DFT results

* SiO2/4H-SiC(11-20) system with nitrogen incorporation, C atom (bonded to 1 H at 1.08 Å and 3 Si at 1.86 to 1.87 Å; bonded to the added H; 3.9 Å into the 4H-SiC from the interface) at a Si vacancy with added 4 H (charge 0; 1.9 Å into the 4H-SiC from the interface) in a stack: HSE06 hybrid DFT (remark: one small model of the interface) q_C (IAO, ground state) -0.99 e